DFT results

We ran PET-OMAD-S (machine-learned potential) on In5Ga3O12 in P1 (-1% biaxial strain in the (001) plane) and found that its strain energy per atom is 1.788 meV per atom and its mean in-plane stress σ_∥ (positive = tensile) is -2.545 GPa.